First-principles data

O vacancy with added NH near the interface of SiO2 on the polar faces of 4H-SiC, 0.7 Å into the a-SiO2 from interface 2, (000-1) C face of 4H-SiC in contact with SiO2 by HSE06 hybrid DFT (remark: one site in one model; one charge is only metastable; the passivant doesn't stay bonded at the defect; this method missed its lab check) → (+2/+1) charge transition level above the VBM of 4H-SiC -1.35 eV
MoSi2 (I4/mmm), free-standing 1.13 nm thick (110) film, 5 atomic layers, with 5.6 Cl atoms/nm² adsorbed in an ordered layer on the top face, 300 K, current along [1-10] by PBEsol on rescaled r2SCAN geometries (remark: not checked against measurements) → ballistic-limit G/W (chemical potential shift Δμ = -0.2 eV) 5.03 G₀/nm, ballistic-limit G/W (chemical potential shift Δμ = -0.1 eV) 4.93 G₀/nm, ballistic-limit G/W (chemical potential shift Δμ = +0.1 eV) 5.79 G₀/nm, ballistic-limit G/W (chemical potential shift Δμ = +0.2 eV) 5.99 G₀/nm
4H-SiC (P63mc), Ba on C's site, 4H polytype, hexagonal (h) C site, charge +2, 2 unpaired electrons, no free-carrier scattering, 1e20 defects/cm³, averaged over directions by r2SCAN + T-matrix and Boltzmann transport (remark: this method missed its lab check on dopants that give free carriers; the defect's scattering is probably a little low; leaves out scattering by the defect's spin or reorientation) → drop in κ_lat at T = 300 K 70 %, thermal resistivity increment ΔW (300 K) 5.3 m K/kW
zinc orthostannate (P4_122), Ni-for-Zn substitution, 4a site, CN = 6 (O), d_avg = 2.13 Å by HSE06 hybrid DFT (remark: this method missed its lab check on levels) → spectral width of the emission at T = 300 K (e⁻ capture, initial q = +1) 0.74 eV
gas-phase reaction MoOCl3 + CH3CH(CH3)OH → MoO(CH3CH(CH3)O)Cl2 + HCl by ωB97X-D3(BJ) → length of the reacting Mo–Cl bond in the first reactant 2.24 angstrom, Mayer bond order of the first reactant's reacting molybdenum–chlorine bond 1.09, q_Hirshfeld(Mo) in the first reactant 0.76 e, length of the reacting H–O bond in the second reactant 0.96 angstrom, Mayer bond order of the reacting H-O bond in the second reactant 0.98
low-cristobalite SiO2(101) (single-silanol coverage: 4.9 nm⁻²), band of the O-H stretch of OH bonded to Hf and O (one mode per cell) at the reacting site after the step O-HfCl3* + H2O2 → O-HfCl2(OOH)* + HCl (earlier: HfCl4 binds at O-H and loses Cl as HCl), 1.6 nm² per periodic cell by DFT (PBEsol) (remark: the product may have lower forms) → mean bond length ⟨r⟩ of the stretching bonds 0.987 angstrom
initially bare W(110), after adsorbing 10.6 N per nm², 0.85 nm² cell by r2SCAN+rVV10 (remark: a rebuilt layer, which a real surface needn't reach; from a provisional projection) → ⟨ICOHP⟩ of intact W–W back bonds prior to surface modification (lifted surface W bearing 3 added N) -2.57 eV, modified-surface mean ICOHP for the intact backbonds to W at a lifted surface W atom that binds 3 of the introduced N atoms -2.57 eV
hafnon (hafnium silicate), Sb-for-Hf substitution, charge -2, spin 1/2, about D2d symmetry, nucleus: Hf with 8 O at 2.03 to 2.39 Å, 3.64 Å from the atom with the most spin, mean of 4 alike by PBEsol on HSE06 geometries (remark: this charge is never the stable one; the isotropic part lacks core polarization) → ¹⁷⁷Hf Fermi contact hyperfine interaction -4.72 MHz, axial part (A∥ − A_iso)/2 of the ¹⁷⁷Hf hyperfine tensor -0.91 MHz
free-standing rutile (P42/mnm) SnO2(110) slab with 4 cation layers, 2×1 slab, coverage of 2 HF per 43 Å² on each face by r2SCAN+rVV10 (remark: not checked against measurements) → mean F–cation distance for F atoms bonded to 1 cation at the surface 1.96 angstrom, average net Bader charge of F with 1 cation neighbor at the surface -0.73 e, average metal–oxygen bond distance for surface O bonded to 3 cations 2.07 angstrom, Bader partial charge averaged over surface oxygen atoms bridging 3 cations -1.29 e, average bond length of surface OH bridging 2 metal atoms 2.10 angstrom, average Bader charge on surface OH groups coordinated to 2 metal atoms -0.60 e
reaction of gaseous TiI4 with 6 SiHCl3(g) to give solid TiSi2, 4 SiCl3I(g) and 6 HCl(g) by ωB97M-V with measured sublimation enthalpies and rev-vdW-DF2's formation energy of the solid (remark: this method missed its lab check) → reaction enthalpy at 298 K 3.73 eV
a 4-atom In cluster on bare cubic TaN(100), distorted, lowest flat-lying form by DFT (PBEsol) (remark: a soft, vacancy-free slab, unlike the real crystal) → d_min(In-In) in the cluster 3.09 angstrom, closest contact with a surface N atom 2.42 angstrom, sum of the Bader charges of the cluster atoms 0.23 e, Hirshfeld net spin population N↑ − N↓ of the cluster 0.0 μB, metal–support adhesion energy of the whole cluster, with the free cluster held in its adsorbed shape (positive if bound) 5.53 eV
one Cd atom on free-standing monolayer 1T-TiS2 with one S vacancy in the upper face, where it lands from above by r2SCAN+rVV10 (remark: this method missed its lab check) → z coordinate relative to the sheet's mid-plane 1.91 angstrom
amorphous InGaZnO4 of low density (5.24 g/cm³), O atom (bonded to 2 In and 1 Zn; 4.00 Å from the defect) at interstitial H (charge +1; as a hydroxyl; nearest metals Ga at 2.4 Å, Ga at 2.6 Å, In at 2.8 Å, In at 3.1 Å and Zn at 3.3 Å) by LAK on r2SCAN geometries (remark: such values missed their lab check; a learned potential made the glass; includes a lasting rearrangement of the glass) → C_Q(¹⁷O) 4.97 MHz
TiN(100) with each replaced N exchanged for 3 F, 5.6 per nm², starting from the bare surface, recoil ejection of F from the surface, F recoil perpendicular to and away from the surface, site 2.81 Å below the outermost atom, 3 F–Ti surface bonds, cell area 0.71 nm², 0 K by RPBE on r2SCAN geometries (remark: not checked against measurements) → energy required to fully detach neutral F without re-optimisation of any atomic positions 6.05 eV
SiH2(NEt2)2 adsorbed on bare β-Ga2O3(010), coverage 0.49 per nm², intact by RPBE-D3//r2SCAN+rVV10 (remark: not checked against measurements; partly dissociated, with a bond stretched by over 18%; the surface is metastable, as it has a lower form; at best metastable, as a reacted form is lower in r2SCAN+rVV10) → Ead (negative values indicate attraction to the surface) -2.38 eV
H-saturated Ge(110) (one H bonded to each top Ge atom) after 1.5 HCl per nm² have been adsorbed, 1.36 nm² slab cell by r2SCAN+rVV10 (remark: a rebuilt layer, which a real surface needn't reach; this method missed its lab check on level shifts) → E_vac(modified) − E_vac(unmodified), each relative to the potential deep in the slab 0.44 eV